{"compound": "NaGaSe2", "space_group": "I-42d", "method": "r²SCAN+rVV10", "total magnetic moment per atom [μ_B/atom]": 0.00}
{"compound": "Mn1 Os1 Ru1 Sn1", "space_group": "F4̄3m", "method": "r2SCAN", "total magnetic moment per atom [μ_B/atom]": 0.00}
{"compound": "Bi4 K1 Pt1 Rh3 Sr1", "space_group": "P4/nmm", "method": "r²SCAN+rVV10", "total magnetic moment per atom [μ_B/atom]": 0.00}
{"compound": "B1 Mg2 O6 Sb1", "space_group": "Pnma", "method": "r2SCAN", "total magnetic moment per atom [μ_B/atom]": 0.00}
{"compound": "In1 Zr8", "space_group": "I4/mmm", "method": "r2SCAN", "total magnetic moment per atom [μ_B/atom]": 0.00}
{"compound": "Be1 Ga2 N4 Si1", "space_group": "I4̄", "method": "r2SCAN", "total magnetic moment per atom [μ_B/atom]": 0.00}
{"compound": "Hf2 O9 Rb1 Y3", "space_group": "P2₁", "method": "r²SCAN+rVV10", "total magnetic moment per atom [μ_B/atom]": 0.00}
{"compound": "Er3 Ge2 Ru2 Si1", "space_group": "Cmcm", "method": "r2SCAN", "remark": "4f moments left out", "total magnetic moment per atom [μ_B/atom]": 0.00}
{"compound": "Al7 Ca6 Pd16", "space_group": "Fm3̄m", "method": "r2SCAN", "total magnetic moment per atom [μ_B/atom]": 0.00}
{"compound": "Mg2 O8 Ti3", "space_group": "P6₃mc", "method": "HSE06", "total magnetic moment per atom [μ_B/atom]": 0.00}
{"compound": "Ag7 Cd4 Eu1 In1 S4 Sn3 Te12", "space_group": "P1", "method": "r²SCANh", "total magnetic moment per atom [μ_B/atom]": 0.22}
{"compound": "Lu1 O7 Sb1 Sc2", "space_group": "Cmcm", "method": "r2SCAN", "total magnetic moment per atom [μ_B/atom]": 0.00}